Computed values

At the DFT (r2SCAN) level, interstitial O at the Σ7 (321)[-111] symmetric tilt grain boundary in bcc W (one O atom per 0.38 nm² of GB area, tension normal to the GB at 0 K, lateral lattice parameters fixed, 60-site bicrystal, minimum width 5.5 Å, GB spacing 13 Å, strain relative to the length of the clean bicrystal) shows a distance between the W-W neighbours that the load stretches most (at 0% strain) of 3.10 Å and a largest interstitial hole radius at 0% strain, measured to the nearest atom centre of 2.1 Å.
According to PBE0-D3(BJ) on r2SCAN+rVV10 geometries, the reaction Al-O + HF → Al-F + H-O of one molecule with one Al-O bond in non-crystalline Al₂SiO₅ (attack at Al in 4-fold O coordination, leaving O attached to 1 Si and 1 Al with a bond angle of 156°, at one 1.72 Å bond selected for a low-energy TS) (remark: a learned potential made the glass; the molecule splits at another bond first; the attacked bond doesn't fully break) has a calculated band gap Eg of the simulation cell (Γ point, product) of 6.04 eV.
At the HISS level, the C–H complex (Cᵢ–Hᵢ) in diamond cubic Si (total magnetic moment 1 μB for q = 0 and 0 μB for q = -1) (remark: such values missed their lab check) shows a vertical photoionisation energy for electron release from charge state -1 of 0.29 eV and a vertical emission energy for radiative capture of a hole by the defect in charge state -1 of 1.13 eV.
According to DFT (r2SCAN), an O atom (bonded to 1 Ga and 3 Zn; 3.09 Å from the defect) at an O vacancy (charge +2; the missing O was bonded to 1 In, 1 Ga and 1 Zn; nearest metals In at 2.2 Å, Zn at 2.7 Å, Ga at 2.8 Å, Zn at 3.0 Å and Zn at 3.2 Å) in InGaZnO₄ (amorphous, low density, 5.24 g/cm³) (remark: such values missed their lab check; a learned potential made the glass) has a ¹⁷O quadrupolar coupling constant C_Q of 1.86 MHz and an asymmetry parameter η of the electric field gradient tensor of 0.86.